First-principles data

Formula	Case	Functional	Remark	Result
C₂H₃⁺ + Cl + 2e⁻ channel in electron ionization of gaseous C₂H₃Cl	parent molecule: chloroethylene	r2SCAN-D4//ωB97X-D3(BJ)	-	thermochemical threshold energy at 0 K 12.67 eV
am-Ga₂O₃	O atom (bonded to 3 Ga; 3.96 Å from the defect) at an O vacancy holding two H (charge +2; as one H on metal and a hydroxyl; the missing O was bonded to 4 Ga; nearest metals Ga at 1.8 Å, Ga at 2.1 Å, Ga at 2.2 Å, Ga at 2.4 Å and Ga at 3.3 Å)	r²SCAN	such values missed their lab check; a learned potential made the glass	quadrupole coupling C_Q of ¹⁷O 5.13 MHz; field-gradient asymmetry η 0.29
gaseous ReCl	name: rhenium monochloride	B2GP-PLYP-D3(BJ)//ωB97X-D3(BJ)	a ground state's spin is unsure	electronic energy of the septet relative to the quintet 0.05 eV
Ni(EtCp) adsorbed on Ni-terminated δ-Ni2Si(100) (axes b < a < c)	-	RPBE//rev-vdW-DF2	the same calculation in rev-vdW-DF2 missed its lab check	formation energy (against Ni(s), CH4(g) and H2(g)) 7.31 eV
low-density amorphous InGaZnO₄ (4.75 g/cm³)	O atom (bonded to 3 Ga at 1.87 to 1.96 Å), melt-quench model no. 7, without defects	r2SCAN with semicore states	such values missed their lab check; a learned potential made the glass	quadrupole coupling C_Q of ¹⁷O 5.15 MHz
Al self-diffusion along the Σ19 (331)[1-10] symmetric tilt grain boundary in fcc Al	-	PBEsol	the same calculation in r2SCAN missed its lab check	activation energy including any defect formation (along [1-10]) 0.66 eV
SiH(NMe2)3 adsorbed on bare Ru(0001)	coverage 0.99 per nm², reacted: split into SiC6H18N3 (on Ru) and H (on Ru), 1 Si-H bond opened	rev-vdW-DF2	the same calculation in r2SCAN+rVV10 missed its lab check; other products may be lower	reactive adsorption energy from the gas (negative if exothermic) -3.32 eV
α-cristobalite SiO2(101) with 4.9 single silanols per nm²	reaction O-SiH3* + H2O2 → O-SiH2(OH)* + H2O (oxidant's insertion; following O-H* + SiH3(NiPr2) → O-SiH3* + HNiPr2; the grafted Si is bonded to one O of the surface), 1.63 nm² cell	transition-state theory on ωB97M-V//r2SCAN+rVV10	not checked against measurements	log10 of the rate constant of crossing the barrier in s⁻¹ (from an intermediate, 300 °C) -1.6; log10 of the rate constant of crossing the barrier in s⁻¹ (from an intermediate, 400 °C) 0.3